Task: estimate the r2SCAN meta-GGA result for orthorhombic Ta3Nb2Si2C3 [Imm2] (remark: doubtful: it includes the strain energy of another functional's geometry).
Answer: E_mix (ref. Ta3Nb2C5 and Ta3Nb2Si5, both Immm) 296.7 meV atom⁻¹